compound & symmetry & functional & remark & energy of formation [eV/atom] \\
\hline
InGaPAs & No. 160 & PET-OMat-S (machine-learned potential) & - & -0.24 \\
La$_2$Rh$_2$Cd & No. 127 & rSCAN & doubtful: it includes the strain energy of another functional's geometry & -0.68 \\
La$_4$FeSb$_9$ & No. 12 & GGA-PBE & - & -0.71 \\
ThHg$_2$ & No. 194 & MACE-MPA-0 (machine-learned potential) & doubtful: it relaxed to a cell whose proportions differ from the given one's by over 8% & -0.27 \\
Mo6CaS8 & R-3 & GGA-PBE & - & -0.90 \\
TaNbGe$_4$ & No. 3 & PET-MAD-S 1.6 (machine-learned potential) & - & -0.26 \\
InGa$_2$AlP$_4$ & No. 8 & MACE-MPA-0 (machine-learned potential) & - & -0.40 \\
Ca$_2$RuO$_4$ (dicalcium ruthenate) & No. 64 & r²SCAN & - & -2.41 \\